Calculated properties

β-Si3N4(0001) with 6.0 NH2 and 6.0 NH per nm², surface N atom (bonded to 2 H and Si, and to Zr of the adsorbate; donating an H bond to N; 0.1 Å above the adsorbate-free surface's top heavy atom; one of 3 alike) beside the adsorbed product of the step N-ZrCl3* + NH3 → N-ZrCl2(NH2)* + HCl (earlier: ZrCl4 binds at N-H and loses Cl as HCl), coverage 0.67 per nm² by PBEsol ΔSCF on r2SCAN+rVV10 geometries (remark: its lab check passed, but had no case like this; the product may have lower forms) -> core-level N 1s binding energy (from the vacuum level of the adsorbate-free surface, calibrated to one measured line) 402.17 eV, core-level N 1s binding-energy shift (relative to the substrate's own line) 1.62 eV